First-principles data

Formula  Case  Functional  Remark  Distance from the attacked Zr to the leaving O [Å]  Distance from the attacked Zr to the molecule's O [Å]  Distance from the molecule's O to the transferred H [Å]  Distance from the leaving O to the transferred H [Å]
ZrO$_2$ in non-crystalline form  reaction Zr-O + H2O → Zr-OH + H-O of one molecule with one Zr-O bond, before reaction, molecule adjacent to a single bond of length 2.01 Å selected for low TS energy, target Zr bound to 7 O, departing O bound to 2 Zr with a bond angle of 150°  r2SCAN+rVV10  a learned potential made the glass; other bonds change too  2.13  2.55  1.05  1.38